Calculated properties

Task: estimate the r²SCAN result for tetragonal Cr₂Mn₃Al [P4/mmm] (external pressure of 20 GPa) (remark: without LO-TO splitting).
Answer: ω_max(Γ) 441 cm^-1

Task: estimate the LDA result for rhombohedral bismuth [R-3m] (+3% [1-100] uniaxial strain, lateral dimensions fixed) (remark: without LO-TO splitting).
Answer: ω_max(Γ) 94 cm^-1
Experimentally, unstrained Bi (A7, R-3m) has a highest zone-centre phonon of 2.9 THz (A1g mode, pump-probe coherent phonon).

Task: estimate the PET-OMat-S (machine-learned potential) result for hexagonal Nb₄RuAlC₂ [P-6m2] (remark: without LO-TO splitting).
Answer: ω_max(Γ) 628 cm^-1

Task: estimate the r²SCAN result for Pb3SnS4 [C2/m] (-1.5% biaxial strain in the (001) plane) (remark: without LO-TO splitting).
Answer: ω_max(Γ) 239 cm^-1

Task: estimate the HSE result for rhombohedral Pb₃ZnS₂Se₂ [R3m] (same cell size and shape as Pb₃CdS₂Se₂) (remark: without LO-TO splitting).
Answer: ω_max(Γ) 235 cm^-1

Task: estimate the GGA-PBEsol result for chalcopyrite CuBSe₂ [I-42d] (remark: without LO-TO splitting).
Answer: ω_max(Γ) 583 cm^-1

Task: estimate the GGA-PBEsol result for orthorhombic Cu₃Ni₃Sn₂ [Fmmm] (+3% equibiaxial strain in (100), other strain components zero) (remark: without LO-TO splitting).
Answer: ω_max(Γ) 219 cm^-1

Q: What does GGA-PBEsol give for orthorhombic Hf₂TiN [Immm] (remark: without LO-TO splitting)?
A: The ω_max(Γ) is 644 cm^-1.

Q: What does SevenNet-l3i5 (machine-learned potential) give for cubic Cu₂AlSi [Fm-3m] (remark: without LO-TO splitting)?
A: The ω_max(Γ) is 269 cm^-1.

Task: estimate the GGA-PBEsol result for trigonal Al₃N₂As [P3m1] (remark: without LO-TO splitting).
Answer: ω_max(Γ) 719 cm^-1

Q: What does GGA-PBEsol give for tetragonal Mg₄RhAg [P4/mmm] (remark: without LO-TO splitting)?
A: The ω_max(Γ) is 338 cm^-1.

Q: What does HSE give for hexagonal VIrCo [P6₃/mmc] (+1.5% equibiaxial strain in (0001), other strain components zero) (remark: without LO-TO splitting)?
A: The ω_max(Γ) is 265 cm^-1.

Q: What does EAM (force field) give for Zr6PtPd [Pm-3] (remark: without LO-TO splitting)?
A: The ω_max(Γ) is 292 cm^-1.

Q: What does PET-OMat-S (machine-learned potential) give for rhombohedral CaMnF₆ [R-3m] (same cell size and shape as SrMnF₆) (remark: without LO-TO splitting)?
A: The ω_max(Γ) is 559 cm^-1.

Task: estimate the GGA-PBEsol result for TiPtCu [P4/nmm] (remark: without LO-TO splitting).
Answer: ω_max(Γ) 289 cm^-1

Task: estimate the SevenNet-l3i5 (machine-learned potential) result for trigonal YScZr [P3m1] (remark: without LO-TO splitting).
Answer: ω_max(Γ) 225 cm^-1